Calculated properties

We ran LDA on the neutral point defect Crᵢ in rubidium chromium chloride (Rb₃Cr₂Cl₉) (space group P6₃/mmc) (28 atoms/cell) and found that its net μ_spin per cell is 18 μ_B and its maximum atom-resolved spin moment is 4.139 μ_B. When a neutral Cl vacancy (site 2 of 4) in KFeCl4 (space group P21/c) (24-atom cell) is calculated with r²SCAN, the net μ_spin per cell is 19 μ_B and the maximum atom-resolved spin moment is 3.903 μ_B. We ran PBEsol on the neutral point defect V_{N} (next to 3 Ga and 1 In) in gallium indium aluminum nitride (Ga₆InAlN₈) (space group P4̄2m) (32 atoms/cell) (remark: doubtful: the moment doesn't fit the electron count, so bands are partly filled on this k-mesh) and found that its net μ_spin per cell is 0.762 μ_B and its maximum atom-resolved spin moment is 0.096 μ_B. When Te substituting for Br in BiBr3 (space group P-31m) (16.7% Te) is calculated with LDA, the net μ_spin per cell is 1 μ_B and the maximum atom-resolved spin moment is 0.450 μ_B. We ran PBEsol+U on the point defect F_{O} (site 1 of 10) in tantalum vanadium oxide (Ta₃VO₁₀) (space group Pm) (2.5% F doping) and found that its net μ_spin per cell is 1 μ_B and its maximum atom-resolved spin moment is 0.543 μ_B. When Mn substituting for Ga in GaAs (space group P3m1) (1 in 18) is calculated with HSE03, the net μ_spin per cell is 4 μ_B and the maximum atom-resolved spin moment is 4.192 μ_B. We ran PBE on the neutral point defect v_{Li} in VLi₆Cl₈ Suzuki phase (30 atoms/cell) and found that its net μ_spin per cell is 5 μ_B and its maximum atom-resolved spin moment is 2.642 μ_B. We ran PBEsol on a neutral C interstitial in C (space group Fd-3m) (54-atom cell) and found that its net μ_spin per cell is 0.000 μ_B and its maximum atom-resolved spin moment is 0.386 μ_B. When a neutral Mg vacancy (site 1 of 2) in MgZn2O3 (space group P1) (24-atom cell) is calculated with PBE, the net μ_spin per cell is 2 μ_B and the maximum atom-resolved spin moment is 0.329 μ_B. We ran PBEsol on the neutral point defect V_{O} (3-fold site) in barium cobalt oxide (Ba₂CoO₄) (space group Pnma) (28 atoms/cell) (remark: not the ground state) and found that its net μ_spin per cell is 18 μ_B and its maximum atom-resolved spin moment is 2.695 μ_B. We ran PBEsol on Se substituting for P (site 6 of 6) in GaAl5P6 (space group Pm) (1 in 12) (remark: doubtful) and found that its net μ_spin per cell is 0.337 μ_B and its maximum atom-resolved spin moment is 0.007 μ_B. When a neutral In vacancy (site 3 of 4) in In2AlN3 (space group P3m1) (36-atom cell) is calculated with r2SCAN+rVV10, the net μ_spin per cell is 3 μ_B and the maximum atom-resolved spin moment is 0.632 μ_B.